## RuAl (Pm-3m), anti-phase boundary on the (110) plane, R = 1/2[1-11], after in-plane translation from the ideal configuration, out-of-plane strain ε = −3%, incl. work against the corresponding constant stress
RPBE on r²SCAN geometries results
remark: the same calculation in r2SCAN missed its lab check
fault energy per unit area: 755 mJ/m²

## GaP (P6_3mc), T2 (I3) stacking fault on (0001)
r2SCAN meta-GGA results
remark: not checked against measurements
fault energy per unit area: -55.0 mJ/m²
unrelaxed fault energy: -52.9 mJ/m²

## CdTe (F-43m), anti-phase boundary on the (110) plane, after in-plane rigid-body translation from the ideal structure, hole concentration 2×10²⁰ cm⁻³
HSE06 on r²SCAN geometries results
remark: not checked against measurements; the cell has little or no gap
fault energy per unit area: 943 mJ/m²

## SiC (F-43m), intrinsic-type stacking fault on the (111) plane, electron concentration 2×10²⁰ cm⁻³
r2SCAN meta-GGA results
remark: not checked against measurements
fault energy per unit area: 26.1 mJ/m²

## BAs (F-43m), anti-phase boundary on the (110) plane, after lateral sliding from ideal registry, at +3% strain along the plane normal, accounting for work done against the constant tensile load
r2SCAN meta-GGA results
remark: not checked against measurements
fault energy per unit area: 306 mJ/m²

## AlAs (F-43m), coherent twin boundary on (111), a rotation twin, under 3% compressive strain along the plane's normal, counting the work against that constant stress
r2SCAN meta-GGA results
remark: not checked against measurements
fault energy per unit area: 18.2 mJ/m²

## InN (P6_3mc), IDB* inversion domain boundary on (10-10), electron concentration 10×10²⁰ cm⁻³
HSE06 on r²SCAN geometries results
remark: not checked against measurements; the cell has little or no gap
fault energy per unit area: 199 mJ/m²

## Cu (Fm-3m), coherent twin boundary with (111) as the twin plane, in-plane biaxial strain of −2% (negative = compressive)
PBEsol on r²SCAN geometries results
remark: not checked against measurements
fault energy per unit area: 18.9 mJ/m²